Simulation summary

We ran r²SCAN+rVV10 shifted to the HSE06 gap on C26H20N4O18Tb2 (space group P-1) (remark: 4f levels left out) and found that its energy at which direct absorption first reaches 1 per micrometre is 4.44 eV, its calculated onset energy in excess of the band gap Eg is 0.03 eV, its energy at which direct absorption first reaches 10 per micrometre is 4.50 eV, its α_direct at λ = 589 nm is 0.00 per μm and its theoretical maximum power conversion efficiency of a 0.5 μm thick solar cell from direct absorption is 0.0 %.
When NiAsO3 (space group P1) is calculated with r²SCAN+U shifted to the HSE06 gap, the energy at which direct absorption first reaches 1 per micrometre is 4.37 eV, the calculated onset energy in excess of the band gap Eg is 0.21 eV, the energy at which direct absorption first reaches 10 per micrometre is 4.44 eV, the α_direct at λ = 589 nm is 0.00 per μm and the theoretical maximum power conversion efficiency of a 0.5 μm thick solar cell from direct absorption is 0.0 %.
We ran r²SCAN shifted to the HSE06 gap on Na2Li2TcO4 (space group C2/m) and found that its energy at which direct absorption first reaches 1 per micrometre is 3.13 eV, its calculated onset energy in excess of the band gap Eg is 0.08 eV, its energy at which direct absorption first reaches 10 per micrometre is 3.89 eV, its α_direct at λ = 589 nm is 0.00 per μm and its theoretical maximum power conversion efficiency of a 0.5 μm thick solar cell from direct absorption is 2.2 %.
We ran r²SCAN+rVV10 shifted to the HSE06 gap on C13H16O3Si (space group Cc) and found that its energy at which direct absorption first reaches 1 per micrometre is 3.91 eV, its calculated onset energy in excess of the band gap Eg is 0.01 eV, its energy at which direct absorption first reaches 10 per micrometre is 3.91 eV, its α_direct at λ = 589 nm is 0.00 per μm and its theoretical maximum power conversion efficiency of a 0.5 μm thick solar cell from direct absorption is 0.1 %.
We ran r²SCAN+U shifted to the HSE06 gap on Rb2NiPd2O6 (space group C2/m) and found that its energy at which direct absorption first reaches 1 per micrometre is 2.80 eV, its calculated onset energy in excess of the band gap Eg is 0.04 eV, its energy at which direct absorption first reaches 10 per micrometre is 3.31 eV, its α_direct at λ = 589 nm is 0.00 per μm and its theoretical maximum power conversion efficiency of a 0.5 μm thick solar cell from direct absorption is 6.7 %.
We ran r²SCAN+U+rVV10 shifted to the HSE06 gap on MnBr2·2H2O (space group C2/m) and found that its energy at which direct absorption first reaches 1 per micrometre is 5.22 eV, its calculated onset energy in excess of the band gap Eg is 0.38 eV, its energy at which direct absorption first reaches 10 per micrometre is 6.02 eV, its α_direct at λ = 589 nm is 0.00 per μm and its theoretical maximum power conversion efficiency of a 0.5 μm thick solar cell from direct absorption is 0.0 %.
When Co2(AsO4)Cl (space group P21/m) is calculated with r²SCAN+U shifted to the HSE06 gap, the energy at which direct absorption first reaches 1 per micrometre is 4.68 eV, the calculated onset energy in excess of the band gap Eg is 0.20 eV, the energy at which direct absorption first reaches 10 per micrometre is 5.39 eV, the α_direct at λ = 589 nm is 0.00 per μm and the theoretical maximum power conversion efficiency of a 0.5 μm thick solar cell from direct absorption is 0.0 %.
When V2O3(SeO4)2 (space group C2/c) is calculated with r²SCAN shifted to the HSE06 gap, the energy at which direct absorption first reaches 1 per micrometre is 3.88 eV, the calculated onset energy in excess of the band gap Eg is 0.14 eV, the energy at which direct absorption first reaches 10 per micrometre is 4.09 eV, the α_direct at λ = 589 nm is 0.00 per μm and the theoretical maximum power conversion efficiency of a 0.5 μm thick solar cell from direct absorption is 0.2 %.
We ran r²SCAN shifted to the HSE06 gap on NaAc2NbO6 (space group P21/c) and found that its energy at which direct absorption first reaches 1 per micrometre is 5.33 eV, its calculated onset energy in excess of the band gap Eg is 0.22 eV, its energy at which direct absorption first reaches 10 per micrometre is 5.46 eV, its α_direct at λ = 589 nm is 0.00 per μm and its theoretical maximum power conversion efficiency of a 0.5 μm thick solar cell from direct absorption is 0.0 %.
When Zr2WO4(PO4)2 (zirconium tungsten phosphate) (space group Pbcn) is calculated with r²SCAN shifted to the HSE06 gap, the energy at which direct absorption first reaches 1 per micrometre is 5.38 eV, the calculated onset energy in excess of the band gap Eg is 0.09 eV, the energy at which direct absorption first reaches 10 per micrometre is 5.84 eV, the α_direct at λ = 589 nm is 0.00 per μm and the theoretical maximum power conversion efficiency of a 0.5 μm thick solar cell from direct absorption is 0.0 %.
When RbPbInCl4 (space group I4mm) is calculated with r²SCAN+rVV10 shifted to the HSE06 gap, the energy at which direct absorption first reaches 1 per micrometre is 3.39 eV, the calculated onset energy in excess of the band gap Eg is 0.01 eV, the energy at which direct absorption first reaches 10 per micrometre is 4.01 eV, the α_direct at λ = 589 nm is 0.00 per μm and the theoretical maximum power conversion efficiency of a 0.5 μm thick solar cell from direct absorption is 1.7 %.
When Cs2Si2Se5 (space group C2/c) is calculated with r²SCAN+rVV10 shifted to the HSE06 gap, the energy at which direct absorption first reaches 1 per micrometre is 3.77 eV, the calculated onset energy in excess of the band gap Eg is 0.22 eV, the energy at which direct absorption first reaches 10 per micrometre is 3.96 eV, the α_direct at λ = 589 nm is 0.00 per μm and the theoretical maximum power conversion efficiency of a 0.5 μm thick solar cell from direct absorption is 0.5 %.
We ran r²SCAN shifted to the HSE06 gap on LiBeN2H5F4 (space group Pna21) and found that its energy at which direct absorption first reaches 1 per micrometre is 7.94 eV, its calculated onset energy in excess of the band gap Eg is 0.41 eV, its energy at which direct absorption first reaches 10 per micrometre is 9.89 eV, its α_direct at λ = 589 nm is 0.00 per μm and its theoretical maximum power conversion efficiency of a 0.5 μm thick solar cell from direct absorption is 0.0 %.
We ran r²SCAN shifted to the HSE06 gap on Nd3Si2O8Cl (space group C2/c) (remark: 4f levels left out) and found that its energy at which direct absorption first reaches 1 per micrometre is 7.15 eV, its calculated onset energy in excess of the band gap Eg is 0.30 eV, its energy at which direct absorption first reaches 10 per micrometre is 7.46 eV, its α_direct at λ = 589 nm is 0.00 per μm and its theoretical maximum power conversion efficiency of a 0.5 μm thick solar cell from direct absorption is 0.0 %.
We ran r²SCAN shifted to the HSE06 gap on DySnF7 (space group P21) (remark: 4f levels left out) and found that its energy at which direct absorption first reaches 1 per micrometre is 7.74 eV, its calculated onset energy in excess of the band gap Eg is 0.30 eV, its energy at which direct absorption first reaches 10 per micrometre is 8.38 eV, its α_direct at λ = 589 nm is 0.00 per μm and its theoretical maximum power conversion efficiency of a 0.5 μm thick solar cell from direct absorption is 0.0 %.
When K2Mn(SO4)F3 (space group Pbcn) is calculated with r²SCAN+U shifted to the HSE06 gap, the energy at which direct absorption first reaches 1 per micrometre is 4.54 eV, the calculated onset energy in excess of the band gap Eg is 0.91 eV, the energy at which direct absorption first reaches 10 per micrometre is 4.61 eV, the α_direct at λ = 589 nm is 0.00 per μm and the theoretical maximum power conversion efficiency of a 0.5 μm thick solar cell from direct absorption is 0.1 %.
When TbHoO2(OH)2 (space group Pm) is calculated with r²SCAN shifted to the HSE06 gap (remark: 4f levels left out), the energy at which direct absorption first reaches 1 per micrometre is 6.17 eV, the calculated onset energy in excess of the band gap Eg is 0.53 eV, the energy at which direct absorption first reaches 10 per micrometre is 6.56 eV, the α_direct at λ = 589 nm is 0.00 per μm and the theoretical maximum power conversion efficiency of a 0.5 μm thick solar cell from direct absorption is 0.0 %.
We ran r²SCAN shifted to the HSE06 gap on RbTlGeO3 (space group P-1) and found that its energy at which direct absorption first reaches 1 per micrometre is 4.18 eV, its calculated onset energy in excess of the band gap Eg is 0.37 eV, its energy at which direct absorption first reaches 10 per micrometre is 4.54 eV, its α_direct at λ = 589 nm is 0.00 per μm and its theoretical maximum power conversion efficiency of a 0.5 μm thick solar cell from direct absorption is 0.0 %.
We ran r²SCAN+rVV10 shifted to the HSE06 gap on BaH2S8 (space group P-1) and found that its energy at which direct absorption first reaches 1 per micrometre is 3.16 eV, its calculated onset energy in excess of the band gap Eg is 0.20 eV, its energy at which direct absorption first reaches 10 per micrometre is 3.61 eV, its α_direct at λ = 589 nm is 0.00 per μm and its theoretical maximum power conversion efficiency of a 0.5 μm thick solar cell from direct absorption is 2.8 %.
When Zn(NH3)2(NH2)Br (space group P21/c) is calculated with r²SCAN+rVV10 shifted to the HSE06 gap, the energy at which direct absorption first reaches 1 per micrometre is 5.25 eV, the calculated onset energy in excess of the band gap Eg is 0.09 eV, the energy at which direct absorption first reaches 10 per micrometre is 6.12 eV, the α_direct at λ = 589 nm is 0.00 per μm and the theoretical maximum power conversion efficiency of a 0.5 μm thick solar cell from direct absorption is 0.0 %.
We ran r²SCAN+rVV10 shifted to the HSE06 gap on C10H9ClN2O (space group P-1) and found that its energy at which direct absorption first reaches 1 per micrometre is 4.16 eV, its calculated onset energy in excess of the band gap Eg is 0.16 eV, its energy at which direct absorption first reaches 10 per micrometre is 4.22 eV, its α_direct at λ = 589 nm is 0.00 per μm and its theoretical maximum power conversion efficiency of a 0.5 μm thick solar cell from direct absorption is 0.0 %.
We ran r²SCAN shifted to the HSE06 gap on Li6Pt2O7 (space group P-1) and found that its energy at which direct absorption first reaches 1 per micrometre is 3.09 eV, its calculated onset energy in excess of the band gap Eg is 0.13 eV, its energy at which direct absorption first reaches 10 per micrometre is 3.27 eV, its α_direct at λ = 589 nm is 0.00 per μm and its theoretical maximum power conversion efficiency of a 0.5 μm thick solar cell from direct absorption is 3.4 %.
When PbZrO4 (space group I41/a) is calculated with r²SCAN shifted to the HSE06 gap, the energy at which direct absorption first reaches 1 per micrometre is 3.00 eV, the calculated onset energy in excess of the band gap Eg is 0.03 eV, the energy at which direct absorption first reaches 10 per micrometre is 3.71 eV, the α_direct at λ = 589 nm is 0.00 per μm and the theoretical maximum power conversion efficiency of a 0.5 μm thick solar cell from direct absorption is 4.3 %.
When BaCa2MgSe4 (space group Cmcm) is calculated with r²SCAN+rVV10 shifted to the HSE06 gap, the energy at which direct absorption first reaches 1 per micrometre is 3.36 eV, the calculated onset energy in excess of the band gap Eg is 0.62 eV, the energy at which direct absorption first reaches 10 per micrometre is 4.31 eV, the α_direct at λ = 589 nm is 0.00 per μm and the theoretical maximum power conversion efficiency of a 0.5 μm thick solar cell from direct absorption is 2.4 %.